Simulation summary

Rb2NaAgTiS4 in C222 by PBEsol => lowest zone-center optical phonon frequency (negative if imaginary) 13.04 cm⁻¹, mean electronic dielectric constant ε<sub>∞</sub> 4.174, directionally averaged long-wavelength refractive index 2.043
tetragonal SrZrCu<sub>2</sub> in P4/mmm by PBEsol => C13 36.58 GPa, C33 132.0 GPa, C44 25.29 GPa, free-carrier plasma energy averaged over all directions 3.955 eV, ω<sub>p</sub> (basal plane) 4.464 eV, c-axis Drude plasma frequency 2.662 eV
cubic NiAuTe in F-43m, on the lattice of NiCuTe by r2SCAN => average nearest-neighbor distance ⟨d<sub>NN</sub>⟩ 2.522 angstrom, mean bond length between the Au site and its 4 nearest neighbours 2.522 angstrom
rhombohedral SrAu<sub>2</sub>Zn in R-3m by r2SCAN => formation energy from the elements -0.6 eV/atom